Calculated properties

## monoclinic Bi₂RbCs₂ [C2/c]
r2SCAN+rVV10 results
ΔHf: -0.50 eV atom⁻¹

## orthorhombic Al₄Pt₄Ba₃ [Cmcm]
DFT-r2SCAN results
Ba 5d partial density of states at the Fermi level per eV per Ba atom: 0.53
Pt 5d partial density of states at the Fermi level per eV per Pt atom: 0.19
Al 3p partial density of states at the Fermi level per eV per Al atom: 0.52

## Y2MnIr4P3 [P-4m2]
DFT-r2SCAN results
ωp: 2.09 eV
rms electron group velocity at EF: 2.75 ×10⁵ m/s
ρλ: 35.1 ×10⁻¹⁶ Ω m²
smallest principal plasma frequency: 1.65 eV
largest principal value of ωp: 2.28 eV
electrical resistivity times electron mean free path (ρ·λ) for transport along the best axis: 31.4 ×10⁻¹⁶ Ω m²

## cubic Ni₃BaP₃ [Pm3̄n]
DFT-r2SCAN results
unscreened Drude ħω_p: 4.08 eV
lowest bulk plasmon energy: 3.25 eV
transparency bandwidth above the plasmon resonance: 0.00 eV
quasi-static Q_LSPR (−ε1/ε2) at 633 nm: 1.2
fraction of incident sunlight absorbed by an opaque specimen: 33 %
light transmittance τv of a 10 nm layer: 41 %

## AgScTe2 [P-3m1]
GW (G0W0 from r2SCAN) results
calculated lowest direct bandgap: 1.73 eV
Z_VBM: 0.77
quasiparticle residue at the bottom of the conduction band: 0.72
calculated Eg (with SOC): 0.78 eV
calculated smallest direct gap including spin–orbit coupling (SOC): 1.47 eV

## rhombohedral Mo₂CrSe₂S₄ [R3m]
r2SCAN+rVV10 results
mean Bader atomic volume of chromium: 9.8 Å3
mean Bader atomic volume of molybdenum: 12.5 Å3
mean Bader atomic volume of selenium: 24.0 Å3
mean Bader atomic volume of sulfur: 21.3 Å3

## orthorhombic Sr₃As₂O [Pbam]
DFT-HSE06 results
calculated lowest direct bandgap: 1.53 eV
calculated Eg (with SOC): 1.32 eV

## Sm-type thulium
DFT-r2SCAN results
interband ε2 at 3 eV: 13
interband ε2 at 5 eV: 3.4

## Sc4RhPd2Ag [R-3m]
DFT-r2SCAN results
ωp: 5.11 eV
rms electron group velocity at EF: 5.80 ×10⁵ m/s
ρλ: 11.5 ×10⁻¹⁶ Ω m²
smallest principal plasma frequency: 4.98 eV
largest principal value of ωp: 5.17 eV
electrical resistivity times electron mean free path (ρ·λ) for transport along the best axis: 11.3 ×10⁻¹⁶ Ω m²

## CoInGaO4 [Imma]
r2SCAN+U results
principal EFG component Vzz at the Co site: 11.2 ×10²¹ V/m²
Co quadrupolar asymmetry parameter ηQ: 0.47
magnitude of CQ(Co): 114 MHz
highest nuclear quadrupole resonance frequency of cobalt: 23.8 MHz
principal EFG component Vzz at the In site: 2.44 ×10²¹ V/m²
In quadrupolar asymmetry parameter ηQ: 0.89

## orthorhombic MoHfGe [Pnma]
DFT-r2SCAN results
real part of the relative permittivity at 633 nm: 9.1
Im(ε) at 633 nm: 22

## tetragonal Al₆IrBa [P4/mmm]
DFT-r2SCAN results
reflectivity (450 nm): 47 %
reflectivity (550 nm): 47 %
reflectivity (633 nm): 47 %
reflectivity (650 nm): 49 %

## tetragonal Os₂YbP₂ [I4/mmm]
DFT-r2SCAN results
Fermi-level DOS including spin-orbit effects: 0.72 per eV per atom

## orthorhombic diarsenic pentoxide
GW (G0W0 from r2SCAN) results
calculated band gap Eg: 4.71 eV

## monoclinic Ga₈Ag₂Pd [C2/m]
DFT-r2SCAN results
C_abs/V of a small sphere in water (400–700 nm): 8.5 μm²/μm³
C_abs/V of a small sphere in water (700–1350 nm): 2.4 μm²/μm³

## rhombohedral Y₂PbBr₂ [R3̄m]
r2SCAN+rVV10 results
occupation n_6s per Pb atom: 1.4
occupied Pb 6s band center relative to the valence band maximum: -8.71 eV
occupation n_6p per Pb atom: 3.3
occupied Pb 6p band center relative to the valence band maximum: -1.63 eV
occupation n_4d per Y atom: 1.8
occupied Y 4d band center relative to the valence band maximum: -2.73 eV